Calculated properties

Q: What does AM05 give for FeB-type zirconium monosilicide (+1.5% (010) biaxial strain)?
A: The average DOS within approximately ±0.2 eV of the Fermi level is 0.289 states/eV per atom.

Q: What does PBE give for rock-salt ZrN [Fm-3m]?
A: The average DOS within approximately ±0.2 eV of the Fermi level is 0.328 states/eV per atom and the average electron speed at the Fermi level is 10.31 10⁵ m/s.

Task: estimate the revTPSS result for ZrCrN2 [P4/mmm].
Answer: average DOS within approximately ±0.2 eV of the Fermi level 0.360 states/eV per atom, average electron speed at the Fermi level 5.609 10⁵ m/s, spin polarization near E_F 27.44 % and largest on-site spin moment 2.748 μ_B

Task: estimate the WC result for Pd₃Co₃GeSi₂ [P-6, no. 174].
Answer: average DOS within approximately ±0.2 eV of the Fermi level 0.904 states/eV per atom, spin polarization near E_F -46.77 % and largest on-site spin moment 0.561 μ_B

Q: What does PBE give for Co₃Cu₃Sn₂ [Pmm2, no. 25] (under uniaxial strain of -1.2% in the [100] direction)?
A: The average DOS within approximately ±0.2 eV of the Fermi level is 0.852 states/eV per atom, the spin polarization near E_F is -40.86 % and the largest on-site spin moment is 1.031 μ_B.

Q: What does PBE give for YNbInC [P6₃mc, no. 186]?
A: The average DOS within approximately ±0.2 eV of the Fermi level is 0.417 states/eV per atom.

Task: estimate the LDA result for InGaAsBi [Pmm2, no. 25] (remark: doubtful).
Answer: average DOS within approximately ±0.2 eV of the Fermi level 0.061 states/eV per atom

Task: estimate the PBE result for a 2D sheet of GaSbSe₃ (under an in-plane biaxial strain of +1%) (remark: doubtful).
Answer: average DOS within approximately ±0.2 eV of the Fermi level 0.247 states/eV per atom

Task: estimate the SCAN result for Ag₂CuAl [P3m1, no. 156] (under uniaxial strain of +1.6% in the [11-20] direction).
Answer: average DOS within approximately ±0.2 eV of the Fermi level 0.199 states/eV per atom

Task: estimate the LDA result for B1 niobium carbide.
Answer: average DOS within approximately ±0.2 eV of the Fermi level 0.373 states/eV per atom and average electron speed at the Fermi level 8.000 10⁵ m/s

Q: What does PBEsol give for RbBi2 [Fd-3m] (remark: doubtful)?
A: The average DOS within approximately ±0.2 eV of the Fermi level is 0.652 states/eV per atom.

Task: estimate the rev-vdW-DF2 result for GePb₃C₆ [R3m, no. 160].
Answer: average DOS within approximately ±0.2 eV of the Fermi level 0.193 states/eV per atom